Simulation summary

rhombohedral LaAlO3 by NEVPT2 => energy of Cr³⁺'s ⁴T2 band 2.53 eV, energy of Cr³⁺'s ⁴T1(F) band 3.59 eV
ZrIr2Si2 [Pbcm] by DFT-r2SCAN => volume 15 Å³/atom
Na3VO4 [Pmn2_1, #31] by DFT-r2SCAN => electron self-trapping energy 0.93 eV, depth of the self-trapped electron's level 1.98 eV, depth of the level of an electron self-trapped on V 1.98 eV
YAgTe2 [P2_12_12_1, #19] by DFT-HSE06 => computed band gap 1.3 eV
FeBrCl [P222_1, #17] by DFT-r2SCAN => largest atomic moment 3.36 μB, magnetisation 0.00 T, lead of parallel spins over the best other order -25 meV per magnetic atom
Al48N48 doped with sulfur by HSE (32% exact exchange) => energy over the unstrained binaries 0 meV per cation
BiICl2 [P2_1/m, #11] by vdW-DF3-opt2 => net moment 0.0 μB/atom
Li2ThN2 [P-3m1], (10-13) surface by r2SCAN+rVV10 => surface energy 1.1 J/m2